{"compound": "CsNaSe", "space_group": "P42/mmc, no. 131", "method": "r²SCAN", "electron effective mass [m_e]": 0.32}
{"compound": "HgSe6Zn5", "space_group": "P3m1, no. 156", "method": "r²SCAN", "electron effective mass [m_e]": 0.10}
{"compound": "MgO7Sb2Zn", "space_group": "C2, no. 5", "method": "r2SCAN-L", "electron effective mass [m_e]": 0.31}
{"compound": "AgAl3As2Se2", "space_group": "P-4m2, no. 115", "method": "GGA-PBEsol", "electron effective mass [m_e]": 0.12}
{"compound": "monoclinic RbCN", "space_group": "Cc", "method": "GGA-PBEsol", "electron effective mass [m_e]": 1.07}
{"compound": "Ag2KO4P", "space_group": "I-42m, no. 121", "method": "LDA", "electron effective mass [m_e]": 0.40}
{"compound": "BeMgTe6Zn4", "space_group": "P3m1, no. 156", "method": "PBEsol+U", "electron effective mass [m_e]": 0.13}
{"compound": "FSiSr", "space_group": "R-3m, no. 166", "method": "GGA-PBEsol", "electron effective mass [m_e]": 0.29}